DFT (LDA) run on orthorhombic Ga2B2N3As (space group Pmm2), at a pressure of 3 GPa (remark: doubtful: the gap is so narrow that the bands may be inverted) finished: directional harmonic mean hole mass ⟨1/mh*⟩⁻¹ = 1.033 m₀
DFT-r2SCAN run on elpasolite Rb2KInF6, (001) plane strained biaxially by +3.6% finished: directional harmonic mean hole mass ⟨1/mh*⟩⁻¹ = 2.393 m₀, E(ε) − E(0) = 11.24 meV/atom, mean in-plane stress (negative in compression) = 2.750 GPa